Formula, Symmetry, System, Functional, Mean biaxial stress (tension positive) [GPa]
Br2 Li4 O1, I4/mmm, "biaxial ε∥ = +2%, (110) plane", DFT-r2SCAN, 1.363
Al3 B2 Sb5, I-4m2, "biaxial ε∥ = -4.5%, (001) plane", DFT-r2SCAN, -6.292
AgCu2In5, Cm, -2.4% biaxial strain in the (001) plane, DFT-PBEsol, -1.756
Cr3Ge, Fm-3m, +0.5% biaxial strain in the (111) plane, DFT-r2SCAN, 1.140
Cd2Zn4STe2Se3, Cm, "-3% biaxial strain in the (001) plane, other dimensions held", DFT-PBEsol, -4.602
Ba3 Ir1 O6, C2/m, "biaxial ε∥ = +2.4%, (010) plane", DFT-HSE06, 3.119
Al5 Fe1 Hf1, P4/mmm, "(110) biaxial strain, ε∥ = -3.6%, ε⊥ = 0", DFT-r2SCAN, -12.99
Al1 Ga1 Zn2, C2/m, "biaxial ε∥ = -2.4%, (001) plane", DFT-r2SCAN, -4.835